Simulation summary

| Formula | Symmetry | System | Method | Remark | Substitutional energy [eV] |
|---|---|---|---|---|---|
| Zr-Mn-Pd compound ZrMn₂Pd₉ | P4/mmm, no. 123 | Ag_Pd (site 4 of 4), 1 out of 18 | DFT-r2SCAN | doubtful: it includes the strain energy of another functional's geometry | 0.48 |
| Ti5Ta3N4 | P4mm | Cl substituting for N (site 4 of 4), 1 in 16 | DFT-r2SCAN | - | 4.73 |
| ordered CdSe₀.₇₅Te₀.₂₅ | R3m, no. 160 | P_Se (site 3 of 3), 1 out of 12 | r2SCAN+D3(BJ) | - | 2.20 |
| Zr₃S₂Se₄ | - | Bi_Se (site 1 of 2) in a sheet, 1 out of 12 | DFT-PBEsol | - | 2.52 |
| Y-Ni-Al compound Y₃NiAl₃ | P1̄, no. 2 | Au_Ni, 1 out of 4 | DFT-HSE06 | - | -1.01 |
| hexagonal YGaO₃ | P6₃cm, no. 185 | Ti_Y (site 1 of 2), 1 out of 6 | DFT-PBEsol | - | 2.60 |
| Sc7BCl12 | R-3 | Mg substituting for Sc (next to 6 Cl), 1 in 14 | DFT-HSE06 | doubtful: it includes the strain energy of another functional's geometry | 0.07 |
| NiSi2 | Fm-3m | Sc substituting for Ni, 1 in 8 | r2SCAN+rVV10 | doubtful: it includes the strain energy of another functional's geometry | 2.74 |
| 1T-vanadium disulfide | - | Te_V, 1 out of 9 | r2SCAN+D3(BJ) | doubtful: it includes the strain energy of another functional's geometry | 3.79 |
| scandium copper silicide (Sc₂CuSi₃) | Fmmm, no. 69 | Zn_Cu, 1 out of 6 | r2SCAN-L | doubtful: it includes the strain energy of another functional's geometry | 0.64 |
| Pd-Al compound Pd₆Al₅ | C2/m, no. 12 | Cu_Pd (13-fold site), 1 out of 18 | DFT (LDA) | doubtful: it includes the strain energy of another functional's geometry | 1.21 |
| Mo-Ni compound MoNi₃ | P6₃/mmc, no. 194 | Co_Mo, 1 out of 6 | DFT-HSE06 | - | -1.09 |
| hafnium titanium germanide (Hf₃Ti₂Ge₃) | P6₃/mcm, no. 193 | Bi_Ge, 1 out of 12 | DFT-PBEsol | - | 1.99 |
| Rb3WO3F3 | R3 | As substituting for O, 1 in 9 | DFT-PBEsol | - | 5.68 |
| Sn₃PtS₆Te₂ | Cm, no. 8 | In_Sn (next to 4 S and 2 Te), 1 out of 12 | DFT-r2SCAN | - | -0.11 |
| Ca-Ag-Zn compound CaAg₂Zn₂ | I4/mmm, no. 139 | Au_Ag, 1 out of 10 | DFT-PBEsol | - | -0.59 |
| PtIn2 | Fm-3m | Cd substituting for In, 1 in 16 | r2SCAN+SOC | - | 0.39 |
| palladium sulfide (Pd₃S) | Cmcm, no. 63 | Br_S, 1 out of 8 | DFT-r2SCAN | - | 1.77 |
| Au-Cu compound Au₂Cu₁₃ | P1̄, no. 2 | Pd_Au, 1 out of 4 | r2SCAN+SOC | doubtful: it includes the strain energy of another functional's geometry | -0.28 |
| HfNiP | P-6m2 | Cu substituting for Ni, 1 in 12 | MS1 | doubtful: it includes the strain energy of another functional's geometry | 0.89 |
| strontium chromium niobium oxide (Sr₂CrNbO₆) | C2/m, no. 12 | F_O (5-fold site), 1 out of 18 | DFT-r2SCAN | not the ground state | 0.37 |
| Rb₂NbBr₂I₄ | C2/m, no. 12 | Te_I (3-fold site), 1 out of 16 | DFT-r2SCAN | - | 0.71 |
| Ag-Cu-Al compound AgCuAl₃ | P3̄m1, no. 164 | Pd_Ag, 1 out of 8 | PET-OMat-S (machine-learned potential) | - | -2.22 |
| Ti-Ag compound Ti₂Ag | I4/mmm, no. 139 | Pb_Ag, 1 out of 9 | PET-OMat-S (machine-learned potential) | - | 0.17 |